Calculated properties

We ran r2SCAN ΔSCF on a Se vacancy defect paired with N incorporated on the Se sublattice in sphalerite zinc selenide (charge +1, atom: Se with 4 Zn at 2.37 to 2.50 Å, 4.0 Å from the defect) (remark: such values missed their lab check, which had only other elements) and found that its core-level Se 3d binding-energy shift (relative to the perfect crystal) is 0.53 eV, its initial-state part of the Se 3d shift (relative to the perfect crystal) is 0.52 eV and its final-state (screening) part of the Se 3d shift (relative to the perfect crystal) is 0.01 eV.